Calculated properties

CuScSe2 in C2/m
functional: r²SCAN+rVV10
adhesion energy per unit area on Ag(001) calculated with r2SCAN+rVV10: 0.78 J/m^2
interface energy with Ag(001) (r2SCAN+rVV10): 0.92 J/m^2
adhesion-to-cohesion ratio for contact with silver (001) at the r²SCAN-rVV10 level: 0.30

CsSO3F in P21/c
functional: r²SCAN+rVV10
adhesion energy per unit area on Ag(001) calculated with r2SCAN+rVV10: 0.29 J/m^2

Ca3AlAs3 in #62, partner: Ag(001), face: (0 1 0)
functional: r²SCAN+rVV10
adhesion energy per unit area on Ag(001) calculated with r2SCAN+rVV10: 1.41 J/m^2
adhesion-to-cohesion ratio for contact with silver (001) at the r²SCAN-rVV10 level: 0.55
interface energy with Ag(001) (r2SCAN+rVV10): 0.97 J/m^2

Cd3Te2S in #156
functional: r²SCAN+rVV10
adhesion energy per unit area on Ag(001) calculated with r2SCAN+rVV10: 0.86 J/m^2
interface energy with Ag(001) (r2SCAN+rVV10): 0.76 J/m^2
adhesion-to-cohesion ratio for contact with silver (001) at the r²SCAN-rVV10 level: 0.34

double perovskite NaCa2IO6, partner: Ag(001), face: (0 0 1)
functional: r²SCAN+rVV10
adhesion energy per unit area on Ag(001) calculated with r2SCAN+rVV10: 0.65 J/m^2
adhesion-to-cohesion ratio for contact with silver (001) at the r²SCAN-rVV10 level: 0.25
interface energy with Ag(001) (r2SCAN+rVV10): 2.03 J/m^2

HgCd2O3 in #12, partner: Ag(001)
functional: r²SCAN+rVV10
adhesion energy per unit area on Ag(001) calculated with r2SCAN+rVV10: 1.11 J/m^2
adhesion-to-cohesion ratio for contact with silver (001) at the r²SCAN-rVV10 level: 0.43
interface energy with Ag(001) (r2SCAN+rVV10): 0.91 J/m^2

double perovskite barium indium niobate
functional: r²SCAN+rVV10
adhesion energy per unit area on Ag(001) calculated with r2SCAN+rVV10: 1.19 J/m^2
adhesion-to-cohesion ratio for contact with silver (001) at the r²SCAN-rVV10 level: 0.47

Sr3Al2As4 in #15
functional: r²SCAN+rVV10
adhesion energy per unit area on Ag(001) calculated with r2SCAN+rVV10: 1.05 J/m^2

ZnWO4 in P2/c
functional: r²SCAN+rVV10
adhesion energy per unit area on Ag(001) calculated with r2SCAN+rVV10: 0.68 J/m^2

Aurivillius-phase strontium bismuth tantalum oxide in #36
functional: r²SCAN+rVV10
adhesion energy per unit area on Ag(001) calculated with r2SCAN+rVV10: 0.87 J/m^2